| Formula | System | Theory | Remark | Gibbs free energy of reaction at 25 °C [kJ/mol] |
|---|---|---|---|---|
| the aqueous reaction CH3C(O)OOH + Si(OH)2(GeH3)2 → CH3COOH + Si(OH)2(GeH3)(OGeH3) | undissociated molecules at 1 mol/L in pure water, no explicit solvent | ωB97M-V/C-PCM//B3LYP-D4 | checked against only a few measurements | -468.7 |
| the aqueous reaction H2O2 + GeF(GeH3)3 → H2O + GeF(GeH3)2(OGeH3) | undissociated molecules at 1 mol/L in pure water, no explicit solvent | PBE0-D3(BJ)/SMD//B3LYP-D4 | checked against only a few measurements | -349.1 |
| H2O2 + GeH(OH)(GeH3)2 → H2O + GeH(OOH)(GeH3)2 (in water) | undissociated molecules at 1 mol/L in pure water, no explicit solvent | DLPNO-CCSD(T)/CBS//B3LYP-D4 plus ωB97M-V/SMD solvation | checked against only a few measurements | 1.9 |
| H2O + Si(OH)2(NHSiH3)2 → SiH3(NH2) + Si(OH)3(NHSiH3) (in water) | undissociated molecules at 1 mol/L in pure water, no explicit solvent | r2SCAN-D4/SMD//B3LYP-D4 | checked against only a few measurements | -39.0 |